Calculated properties

PBEsol on r2SCAN geometries gives a beryllium-on-nitrogen substitution in TaN (tantalum nitride) (P-62m) (remark: not checked against measurements; may not be converged with the cell's size) a solution energy (against bulk Be and N2) of 5.24 eV. DD-r2SCAN gives N on O's site in cubic Y2O3 (Ia-3) (net spin 0 μB at charge +1 and 1 μB at charge 0) (remark: one charge is never the lowest (negative U); the spin is unsure; a lower electronic state was found; the host also self-traps holes; such values missed their lab check) a vertical photoionization energy (hole release from charge +1) of 6.53 eV. HSE06 hybrid DFT gives the sulfur–vacancy pair in diamond-cubic germanium (at the measured lattice, charge -1, spin 1/2, about Cs symmetry, nucleus: S with 3 Ge at 2.41 Å, part of the defect, 3.84 Å from the atom with the most spin) (remark: probably depends on the cell's size; sensitive to the k-mesh; the isotropic part lacks core polarization) an isotropic ³³S hyperfine coupling a of -0.41 MHz and an axial ³³S hyperfine coupling b (A∥ = a + 2b) of 0.33 MHz. LAK + defect scattering theory predicts that a pair made of an aluminum vacancy defect and oxygen in an interstitial position in AlAu (P2<sub>1</sub>/m) (vacancy on the 2e Al site whose nearest neighbor is Au at 2.61 Å, cell with β = 92°) (remark: not checked against measurements; only metastable, as the same atoms are lower as a pair) has a residual resistivity in the dilute limit (averaged over directions) of 30.2 μΩ cm per at.%. LAK with a full core hole on r2SCAN geometries predicts that an O atom (neighbours In at 2.15 Å (which has 5 O), In at 2.17 Å (5 O), In at 2.27 Å (6 O), In at 2.38 Å (6 O); 2.65 Å from the defect) at an O vacancy (charge +2; the missing O was bonded to 4 In; nearest metals In at 2.2 Å, In at 2.4 Å, In at 2.5 Å, In at 2.8 Å and Zn at 3.3 Å) in amorphous In-Ga-Zn oxide (In:Ga:Zn = 3:1:1) (1 eV broadening, energy scale calibrated to ZnO's measured peak) (remark: not checked against measurements; a learned potential made the glass; includes a lasting rearrangement of the glass) has a peak cross-section of the O K-edge absorption (1st of 3 peaks) of 1.10 Mb, a peak cross-section of the O K-edge absorption (2nd of 3 peaks) of 0.63 Mb and a peak cross-section of the O K-edge absorption (3rd of 3 peaks) of 0.63 Mb. HSE06 on r2SCAN geometries predicts that an O atom (bonded to 3 In and 1 Zn; 2.49 Å from the defect) at an O vacancy (charge +2; the missing O was bonded to 3 In; nearest metals In at 2.3 Å, In at 2.4 Å, In at 2.5 Å, Zn at 3.2 Å and In at 3.4 Å) in amorphous In-Ga-Zn oxide (In:Ga:Zn = 2:1:2) (remark: such values missed their lab check; a learned potential made the glass; includes a lasting rearrangement of the glass) has a quadrupole coupling C_Q of ¹⁷O of 2.37 MHz. PBEsol ΔSCF on r2SCAN+rVV10 geometries gives a C atom (bonded to 3 H and C) of intact adsorbed EtSH on chlorinated rutile TiO2(110), with 2.6 terminal Cl and 2.6 bridging Cl per nm² (coverage 0.87 per nm²) (remark: not checked against measurements) a core-level C 1s binding-energy shift (relative to C bonded to 3 H and C in gaseous EtSH) of -0.33 eV. HSE06 ΔSCF predicts that a Si atom (bonded to 3 Si at 2.35 to 2.37 Å; 0.0 Å from the defect's centre; 0.6 Å into the Si0.75Ge0.25 from the interface) at a Si dangling bond (backed by three Si, a centre of the Pb family) (charge -1; 0.6 Å into the Si0.75Ge0.25 from the interface) in a stack of SiO<sub>2</sub> on Si<sub>0.75</sub>Ge<sub>0.25</sub>(110) biaxially strained to the Si lattice constant (remark: atoms' shifts narrowly missed their lab check; one small model of the interface; the frozen core made Si's shifts 12% too large in test molecules) has a core-level Si 2p binding-energy shift (relative to the mean line inside the Si0.75Ge0.25 without the defect) of -1.54 eV. PBE0-D3(BJ) on r2SCAN+rVV10 geometries predicts that the reaction Si-O + CH3OH → Si-OCH3 + H-O of one molecule with one Si-O bond in porous low-k organosilicate glass (SiCOH) with two methyl groups per three Si atoms (simulated as Si<sub>27</sub>C<sub>18</sub>O<sub>45</sub>H<sub>54</sub>) (at one 1.61 Å bond picked for a low transition state, with the attacked Si bonded to 4 O, and the leaving O to 2 Si at an angle of 148° to the bond) (remark: barely checked against measurements; the glass is a bond-switching model; probably about 0.2 eV too low, to judge by coupled cluster on molecules) has a transition-state energy (relative to the free gas and the empty glass) of 0.84 eV and an activation barrier (from the molecule's lowest state beside the bond) of 1.11 eV. r2SCAN on HSE06 geometries gives interstitial Ir in wurtzite GaN (P63mc) (charge 0, spin 1/2, about Cs symmetry, nucleus: Ga with 4 N at 1.88 to 1.96 Å, 3.63 Å from the atom with the most spin, mean of 2 alike) a quadrupole coupling eQVzz/h of ⁶⁹Ga of -9.91 MHz and a net spin on the atom (in its Voronoi cell) of 0.007 electrons. r2SCAN meta-GGA predicts that polar orthorhombic HfO<sub>2</sub> (space group Pca2_1) with 6.25% of the cations replaced by Ca and 6.25% by W (stress-free, one quasi-random Hf28Ca2W2O64 cell, uniform polarization reversal with the polar and spacer layers swapping roles) (remark: the same calculation in r2SCAN+rVV10 missed its lab check; another path to the same state is lower; real films switch at far lower fields) has an intrinsic coercive field from the path's steepest slope (forward) of 15.1 MV/cm and an intrinsic coercive field from the path's steepest slope (backward) of 15.2 MV/cm. TASK predicts that an O vacancy with added 2 F near the interface of amorphous La2O3 on amorphous SiO2 (1.8 Å into the amorphous La2O3 from interface 1) (remark: one site in one model; includes a wider rearrangement of the stack; involves a charge at which the stack's own anions bond to each other; the same calculation in HSE06 missed its lab check) has a transition level above valence band of amorphous La2O3 (+2/0) of 0.73 eV. r2SCAN meta-GGA gives an O atom (bonded to 3 In and 1 Zn at 2.10 to 2.43 Å) in amorphous oxide with a metal composition of In:Ga:Zn = 2:1:3 (defect-free, quenched sample 7) (remark: such values missed their lab check; a learned potential made the glass; the sign means little, as η is near 1) a quadrupole coupling C_Q of ¹⁷O of 3.27 MHz and a field-gradient asymmetry η of 0.93. CCSD(T)//ωB97X-D3(BJ) predicts that the gas-phase dissociative ionization e⁻ + YCl2(NEtMe) → YCl(NEtMe)⁺ (rearranged) + Cl + 2 e⁻ (remark: not checked against measurements) has a thermochemical threshold energy at 0 K of 10.95 eV. HSE06 hybrid DFT predicts that B on Si's site next to interstitial Li in α-quartz SiO2 (P3221) (charge -1, spin 1/2, about C1 symmetry, nucleus: Si with 4 O at 1.60 to 1.63 Å, 3.17 Å from the atom with the most spin) (remark: this charge is never the stable one) has a net spin on the atom (in its Voronoi cell) of 0.013 electrons, a net s spin on the atom (in its PAW sphere) of 0.003 electrons, a net p spin on the atom (in its PAW sphere) of 0.005 electrons and a net d spin on the atom (in its PAW sphere) of 0.003 electrons. r2SCAN+rVV10 with PBEsol's Born charges and ε∞ gives the Ruddlesden-Popper phase Ba<sub>4</sub>Ti<sub>3</sub>O<sub>10</sub> ((001) film at +2% biaxial strain, space group Fmm2, the ideal Ruddlesden-Popper cell's axes a ≤ b, single domain at 0 K and fixed strain) (remark: this method missed its lab check) a mean static permittivity of 28.9, a static permittivity normal to the film of 28.7, a static permittivity along a of 29.1, a static permittivity along b of 29.1 and a static permittivity along c of 28.7.